Computed values

Compound & Symmetry & Case & Theory & Result \\
\hline
SnVBaF6 & P1 & neutral native Sn interstitial (Sn_i), 27-atom cell & GGA-PBEsol & calculated widest gap near the Fermi level 0.237 eV; calculated gap between filled and empty levels 0.000 eV \\
PbCa2Br6 & - & neutral antisite Pb on the Ca sublattice (PbCa) in a sheet, 27-atom cell & HSE06 & ionization potential 7.67 eV \\